Simulation summary

Compound; Symmetry; Case; Theory; Result
monoclinic AgPt2Sr2; C2/c; -; DFT-r2SCAN; "mean Bader basin volume (Sr) 19.0 Å³; mean Bader basin volume (Pt) 28.5 Å³; mean Bader basin volume (Ag) 25.1 Å³"
hexagonal ZnPtCa; P-62m; -; DFT-r2SCAN; "mean Bader basin volume (Ca) 13.0 Å³; mean Bader basin volume (Pt) 29.2 Å³; mean Bader basin volume (Zn) 16.5 Å³"
orthorhombic Al2Ni2Ba3; Pbcm; -; DFT-r2SCAN; "mean Bader basin volume (Ba) 29.8 Å³; mean Bader basin volume (Ni) 24.8 Å³; mean Bader basin volume (Al) 26.3 Å³"
BaMg2Ga; Cmcm; -; DFT-r2SCAN; calculated band gap 0.00 eV
tetragonal ZnPd2Ti3; P4mm; -; DFT-r2SCAN; "permittivity at 633 nm (ε1) 1.6; permittivity at 633 nm (ε2) 25"
Mg2Pt3Zn; Cmmm; -; DFT-r2SCAN; "unscreened plasma energy of free electrons 6.87 eV; least unscreened plasma energy over polarisations 6.24 eV; lowest plasmon 16.56 eV; plasmonic quality −ε1/ε2 at 633 nm 0.51; sunlight absorbed by an opaque piece 33 %; daylight through a 10 nm film 29 %"
CsGd2F7; Cmmm; -; DFT-r2SCAN; "electrons per atom (filled shells, F 2p) 5.6; band centre from the valence band top (filled shells, F 2p) -1.49 eV"
rhombohedral Cr3Cu2SbS8; R-3m; -; DFT-r2SCAN; sizes of spin moments (with spin-orbit coupling, Cr) 2.73 μB
orthorhombic GaIr6Cr5; Immm; 193Ir Mössbauer spectroscopy; DFT-r2SCAN; mean isomer shift against Ir metal 0.76 mm/s
monoclinic strontium pernitride; C2/c; -; DFT-r2SCAN; volume 15.4 Å³ per atom
trigonal CrMnNaF6; P321; -; r2SCAN+U shifted to the HSE06 gap; "refractive index at long wavelengths 1.48; electronic permittivity 2.19; refractive index at 589 nm 1.49; birefringence at long wavelengths 0.017; birefringence at 589 nm 0.019; Abbe number 61"
monoclinic Fe2Mn3O8; C2/m; -; DFT-HSE06; calculated band gap 1.01 eV